Simulation summary

| Crystal | Symmetry | Theory | Density ρ [g/cm3] | Energy relative to competing phases [meV per atom] | Cohesive energy (E_coh) [eV atom⁻¹] | Density of states at the Fermi level [per eV per atom] |
|---|---|---|---|---|---|---|
| Ca₂RhSi | P4/nmm | DFT (r2SCAN) | 2.80 | 186 | 4.09 | 0.50 |